{"formula": "CuP2MoSe6", "sg": "C2", "xc": "r2SCAN+rVV10", "lattice constant a [Å]": 6.257, "unit-cell edge length b [Å]": 10.92, "c [Å]": 6.963, "mass density [g/cm3]": 5.068, "average nearest-neighbour interatomic distance [Å]": 2.276}
{"formula": "ordered Ge₁.₂₅Si₁.₇₅C", "sg": "Pm, no. 6", "case": "uniaxial strain ε = +1% along [001]", "xc": "r2SCAN meta-GGA", "lattice constant a [Å]": 7.085, "unit-cell edge length b [Å]": 3.505, "c [Å]": 10.70, "mass density [g/cm3]": 4.030, "average nearest-neighbour interatomic distance [Å]": 2.079, "shortest center-to-vertex distance in the Ge coordination polyhedron [Å]": 2.012}
{"formula": "Mn₃Ir", "sg": "I4/mmm, no. 139", "case": "biaxially strained by +1.2% in the (001) plane", "experiment": "unstrained Mn3Ir (L12 (AuCu3 type), Pm-3m): density 11070 kg/m³", "xc": "GGA-PBEsol", "lattice constant a [Å]": 3.615, "c [Å]": 14.13, "mass density [g/cm3]": 12.84, "average nearest-neighbour interatomic distance [Å]": 2.512, "shortest center-to-vertex distance in the Ir coordination polyhedron [Å]": 2.521, "maximum distance from Ir to its first-shell neighbors [Å]": 2.557}
{"formula": "CrTi2HfN4", "sg": "R3m", "xc": "GGA-PBEsol", "lattice constant a [Å]": 3.043, "c [Å]": 28.75, "mass density [g/cm3]": 8.259, "average nearest-neighbour interatomic distance [Å]": 2.109, "shortest center-to-vertex distance in the Ti coordination polyhedron [Å]": 2.117, "maximum distance from Ti to its first-shell neighbors [Å]": 2.139}
{"formula": "C₁₂H₁₆CdN₂O₈", "sg": "C2/m, no. 12", "xc": "r2SCAN+D3(BJ)", "lattice constant a [Å]": 14.35, "unit-cell edge length b [Å]": 6.787, "c [Å]": 8.447, "mass density [g/cm3]": 1.940, "average nearest-neighbour interatomic distance [Å]": 1.139, "lattice parameter β (conventional cell) [degrees]": 116.9}
{"formula": "Pb₂HgO₂Cl₂", "sg": "C2/m, no. 12", "case": "biaxially strained by +1.2% in the (010) plane", "xc": "r2SCAN+rVV10", "lattice constant a [Å]": 11.94, "unit-cell edge length b [Å]": 3.866, "mass density [g/cm3]": 7.786, "average nearest-neighbour interatomic distance [Å]": 2.424, "strain along the (010) plane normal [%]": -1.156}
{"formula": "In4Ga2Se5S", "sg": "P3m1", "xc": "HSE06+D3", "lattice constant a [Å]": 3.905, "c [Å]": 25.21, "mass density [g/cm3]": 5.115, "average nearest-neighbour interatomic distance [Å]": 2.561, "shortest center-to-vertex distance in the In coordination polyhedron [Å]": 2.521, "maximum distance from In to its first-shell neighbors [Å]": 2.781}
{"formula": "CuGeF4", "sg": "C2/c", "case": "at 6 GPa", "xc": "r2SCAN meta-GGA", "lattice constant a [Å]": 6.770, "unit-cell edge length b [Å]": 10.82, "c [Å]": 4.923, "mass density [g/cm3]": 4.871, "average nearest-neighbour interatomic distance [Å]": 1.933, "shortest center-to-vertex distance in the F coordination polyhedron [Å]": 1.848}